Task: estimate the HSE result for intermetallic Ta2NiAl3 (P63/mmc) (at 5 GPa).
Answer: computed band-gap energy 0.00 eV

Q: What does LDA give for HfTaSe2Te2 (P2/m)?
A: The DOS within ~0.2 eV of E_F is 0.458 states/eV per atom.

Task: estimate the r²SCAN result for the silver bismuth fluoride AgBiF4 (I41/amd) (+0.8% biaxial strain in the (001) plane).
Answer: elastic strain energy 0.708 meV/atom and half-trace of the in-plane stress tensor (compression negative) 0.933 GPa

Task: estimate the r²SCAN result for In3AlSbAs3 (Pmm2) (at 2 GPa) (remark: without LO-TO splitting).
Answer: ω_max(Γ) 346 cm-1

Q: What does r²SCAN give for intermetallic In3AlBi4 (R3m) (on the lattice of In3AlSb4)?
A: The average distance from each atom to its closest neighbor is 2.775 angstrom and the Bi-site bond length averaged over the 4 nearest neighbours is 2.799 angstrom.

Task: estimate the HISS result for Y2ZnNiB2N2 (P-4m2).
Answer: computed band-gap energy 0.00 eV

Task: estimate the GGA-PBEsol result for intermetallic Ta4Mo3 (I4/mmm).
Answer: DOS within ~0.2 eV of E_F 0.791 states/eV per atom, shear modulus (VRH average) 72.57 GPa, aggregate Young's modulus Y (VRH) 197.7 GPa, single-crystal elastic constant C11 378.2 GPa, single-crystal elastic constant C12 169.3 GPa and single-crystal elastic constant C13 171.6 GPa

Q: What does LDA give for Rb2Sc2F4Br3Cl (I4mm) (-4.5% biaxial strain in the (001) plane)?
A: The mean atomic volume is 21.7 Å3/atom.

Task: estimate the GGA-PBEsol result for the cadmium arsenide CdAs2 (I4122) (-1.6% uniaxial strain along [001]) (remark: without LO-TO splitting).
Answer: ω_max(Γ) 253 cm-1

Q: What does HSE06+D3(BJ) give for NbZrS3Te (P3m1)?
A: The softest optical mode frequency at q = 0 (negative if unstable) is 39.33 cm-1.

Task: estimate the GGA-PBEsol result for the barium calcium nitride BaCaN12 (Pm).
Answer: electron band mass 2.12 mₑ

Q: What does r²SCAN give for Ba2PtAl2 (R-3m)?
A: The unit-cell parameter a is 4.317 angstrom, the lattice parameter c is 30.80 angstrom, the density is 5.248 g/cm^3 and the average distance from each atom to its closest neighbor is 2.917 angstrom.

Task: estimate the HSE result for the thallium scandium cadmium fluoride TlScCdF6 (P312).
Answer: density 4.567 g/cm^3, average distance from each atom to its closest neighbor 2.146 angstrom, unit-cell parameter a 5.829 angstrom and Tl-site bond length averaged over the 6 nearest neighbours 2.879 angstrom

Q: What does HSE give for the zirconium niobium nitride Zr3NbN4 (Pm-3m)?
A: The mean atomic volume is 11.5 Å3/atom.

Q: What does LDA give for enargite-type Cu3PS4 (-0.5% biaxial strain in the (010) plane)?
A: The elastic strain energy is 0.426 meV/atom and the half-trace of the in-plane stress tensor (compression negative) is -0.837 GPa.

Q: What does rVV10 give for TiW2O8 (C2/m)?
A: The shear modulus (VRH average) is 33.10 GPa, the aggregate Young's modulus Y (VRH) is 74.57 GPa and the Poisson's ratio (Voigt–Reuss–Hill average) is 0.127.

Task: estimate the GGA-PBEsol result for intermetallic La2AgGa3 (P3m1) (remark: doubtful).
Answer: ρ(300 K) 82.2 μΩ-cm

Task: estimate the GGA-PBEsol result for the titanium chromium selenide TiCrSe2 (P-31m) (remark: doubtful).
Answer: mean atomic volume 16.8 Å3/atom

Task: estimate the WC result for the lithium gold sulfide LiAuS (Cmcm).
Answer: computed smallest valence-to-conduction band gap at the same k-point 1.716 eV

Q: What does r²SCAN-L give for the iron sulfide FeS (P4/nmm) (-1% uniaxial strain along [100])?
A: The DOS within ~0.2 eV of E_F is 0.490 states/eV per atom and the average band velocity magnitude at E_F is 3.253 10⁵ m/s.

Q: What does r²SCAN give for intermetallic ScCdAu4 (F-43m) (remark: without LO-TO splitting)?
A: The ω_max(Γ) is 234 cm-1.

Task: estimate the HSE result for V4NbC4 (I4/m).
Answer: mean atomic volume 10.1 Å3/atom

Q: What does r²SCAN give for K2Li4LaAcAs4 (C2/m) (+1% biaxial strain in the (001) plane, other dimensions held)?
A: The softest optical mode frequency at q = 0 (negative if unstable) is 67.51 cm-1, the direction-averaged optical dielectric constant is 7.684 and the isotropically averaged refractive index n(λ → ∞) is 2.772.

Q: What does GGA-PBEsol give for the yttrium scandium indium nitride YSc2InN4 (R3m)?
A: The single-crystal elastic constant C33 is 367.2 GPa, the single-crystal elastic constant C44 is 101.1 GPa, the Poisson's ratio (Voigt–Reuss–Hill average) is 0.245, the longitudinal acoustic velocity (polycrystalline average) is 7.672 km/s, the isotropic aggregate V_S is 4.457 km/s and the Θ_D (elastic) is 638.5 K.